| formula | symmetry | system | theory | remark | DOS within ~0.2 eV of E$_F$ [states/eV per atom] |
|---|---|---|---|---|---|
| Ta-Pt-Zn compound TaPtZn$_2$ | No. 99 | (110)-oriented surface, t$_{film}$ = 4.0 Å | r²SCAN+rVV10+SOC | doubtful | 0.607 |
| Sc-Ru-Bi compound ScRu$_2$Bi | No. 225 | (110)-oriented surface, t$_{film}$ = 9.1 Å | HSE12s+SOC | doubtful | 0.285 |
| Au-Pd-In-Sn compound AuPd$_2$InSn$_2$ | No. 164 | (10$\bar{1}$0)-oriented surface, t$_{film}$ = 4.0 Å | r²SCAN | - | 0.554 |
| Co-Au-Cu-Sn compound CoAu$_3$Cu$_2$Sn$_6$ | No. 12 | (100)-oriented surface, t$_{film}$ = 19.4 Å | r²SCAN+rVV10 | - | 0.441 |